DFT results

optB88-vdW//r2SCAN+rVV10 gives the reaction HfCp(NMe2)3 → C11H22HfN3* + H* (by C-H scission; HfCp(NMe2)3 = (cyclopentadienyl)tris(dimethylamido)hafnium) at a full inhibitor layer of methanesulfonic acid (bound by MeSO3H → CH3SO3* + ½ H2; 5.4 per nm²) on bare Cu(111) (1.48 nm² cell) (remark: not checked against measurements; a spectator ligand has slipped on or left its metal; the inhibitors move aside, over an unknown barrier; the reference layer relaxed to a lower form) a reaction energy (from the separated reactants to the adsorbed products) of -0.21 eV.
optB88-vdW//rev-vdW-DF2 predicts that the surface reaction cyclo[C(C(C)(CH3))CCC(CH)CHCH](a) → cyclo[C(C(C)(CH3))CCC(C)CHCH](a) + H(a) on the Ru(0001) facet (remark: not checked against measurements) has a reaction energy (each species adsorbed separately) of -0.01 eV.
r2SCAN+rVV10//rev-vdW-DF2 predicts that the reaction IrO(MeCp)* → Ir(MeCp)* + O* on Ir(211) (remark: this method puts whole depositions too far uphill) has a reaction energy (each species adsorbed separately) of -0.94 eV.
r2SCAN+rVV10//rev-vdW-DF2 predicts that the reaction CHCHCCCH* → CHCHC* + CHC* on Ni/Si-terminated NiSi(111) (remark: not checked against measurements) has a reaction energy (each species adsorbed separately) of 0.39 eV.
optB88-vdW//rev-vdW-DF2 gives SiHF3(a) → SiF3(a) + H(a) on Ti5Si3(0001)-Si/Ti (remark: not checked against measurements; the program warned about an electronic state) a reaction energy (each species adsorbed separately) of -1.03 eV.
RPBE//rev-vdW-DF2 gives the dissociation of adsorbed CHOH into adsorbed CH and OH on the Si-terminated NbSi2(10-12) surface (remark: not checked against measurements; the surface itself rearranges) a reaction energy (each species adsorbed separately) of -1.94 eV.
RPBE//rev-vdW-DF2 gives AlF2(ads) → AlF(ads) + F(ads) on the W(110) surface (remark: this method puts whole depositions too far uphill) a reaction energy (each species adsorbed separately) of 0.27 eV.
optB88-vdW//rev-vdW-DF2 predicts that the reaction Rh(C2H4)2(acac)* → Rh(C2H4)(acac)* + C2H4* on Rh(211) (acac: acetylacetonate) (remark: this method puts whole depositions too far uphill) has a reaction energy (each species adsorbed separately) of -1.40 eV.
rev-vdW-DF2//r2SCAN+rVV10 predicts that the etch step F2(g) → F (on a further H) + F (on a further Si), with the surface's Si-H parted, which frees HF (the first reaction of F2 near the Si-Si back bond of (*Si)SiF3) on Si(111) with one H on each top Si atom (1.15 nm² cell) (remark: not checked against measurements) has a reaction energy (from the separated reactants to the product) of -6.63 eV.
r2SCAN+rVV10 predicts that the reaction AsH3 → AsH2* + H* (with the H going to the surface's O) on amorphous Al2O3 with 7.2 OH per nm² (1.11 nm² cell) (remark: not checked against measurements; one patch of a glass that a learned potential made; the slab has a lower form) has a reaction energy (from the separated reactants to the adsorbed products, with the surface annealed) of -0.05 eV.
rev-vdW-DF2 predicts that the reaction CH2CHC* → CHCHC* + H* on Al-terminated RuAl(100) (remark: not checked against measurements) has a reaction energy (each species adsorbed separately) of 0.40 eV.
PBE0-D3(BJ) on r2SCAN+rVV10 geometries gives the reaction Si-O + NH3 → Si-NH2 + H-O of one molecule with one Si-O bond in amorphous silicon oxycarbide with 9% C and no H (modelled as Si42C10O64) (at one 1.67 Å bond picked for a low transition state, with the attacked Si bonded to 4 O, and the leaving O to 2 Si at an angle of 158° to the bond) (remark: the same calculation in r2SCAN+rVV10 missed its lab check on reaction energies; the glass is a bond-switching model) a reaction energy (from the free gas and the empty glass, negative if favourable) of -0.81 eV.